First-principles data

DFT-PBE run on BST 50/50 (BaSrTi2O6) (P4mm), neutral O vacancy (VO) (site 3 of 4), 30 atoms/cell (remark: doubtful: the moment doesn't fit the electron count, so bands are partly filled on this k-mesh) finished: net spin moment of the cell = 1.397 μB, largest spin moment on one atom = 0.141 μB
DFT-PBE run on diniobium pentoxide (Nb2O5), neutral Nb vacancy (VNb) (5-fold site) in a sheet, 28 atoms/cell (remark: doubtful: the moment doesn't fit the electron count, so bands are partly filled on this k-mesh) finished: net spin moment of the cell = 2.408 μB, largest spin moment on one atom = 0.586 μB
PBE+D3(BJ) run on antimony orthophosphate (SbPO4) (P21/m), Sn-for-P substitution (SnP), 1/4 substitution (remark: doubtful) finished: net spin moment of the cell = 0.113 μB, largest spin moment on one atom = 0.025 μB
r2SCAN+D3(BJ)-ATM run on Sc2InAlO6 (R3), neutral Al vacancy (VAl), 40 atoms/cell finished: net spin moment of the cell = 3 μB, largest spin moment on one atom = 0.540 μB
DFT-PBEsol run on Al6As2PSb3 (P31m), neutral As vacancy (VAs), 36 atoms/cell (remark: doubtful) finished: net spin moment of the cell = 0.480 μB, largest spin moment on one atom = 0.015 μB
DFT-PBE run on θ-aluminum(III) oxide, neutral F in an interstitial position (F(i)), 30 atoms/cell finished: net spin moment of the cell = 0.999 μB, largest spin moment on one atom = 0.213 μB
vdW-DF run on Li4MoCrO8 (Amm2), Mg-for-Li substitution (MgLi) (site 1 of 3), 1/8 substitution finished: net spin moment of the cell = 1 μB, largest spin moment on one atom = 0.742 μB
DFT (LDA) run on LiAgTa2O6 (R3), neutral Ta vacancy (VTa) (site 2 of 2), 40 atoms/cell finished: net spin moment of the cell = 1 μB, largest spin moment on one atom = 0.281 μB
DFT-PBEsol run on SnSi3 (R3m), P substituting for Si (next to 4 Si), 1 in 21 (remark: doubtful) finished: net spin moment of the cell = 0.470 μB, largest spin moment on one atom = 0.017 μB
DFT (LDA) run on aluminium orthophosphate (AlPO4) (I-4), neutral antisite Al on the P sublattice (AlP), biaxially strained by -1.5% in the (001) plane, cell of 48 atoms finished: net spin moment of the cell = 2 μB, largest spin moment on one atom = 0.502 μB
DFT-PBE run on BaSrO2 (P4/mmm), Y-for-Ba substitution (YBa), 1/8 substitution (remark: doubtful: the moment doesn't fit the electron count, so bands are partly filled on this k-mesh) finished: net spin moment of the cell = 0.778 μB, largest spin moment on one atom = 0.038 μB
DFT-PBEsol run on InGaN2 (P-4m2), neutral N interstitial, 32-atom cell finished: net spin moment of the cell = 1.031 μB, largest spin moment on one atom = 0.282 μB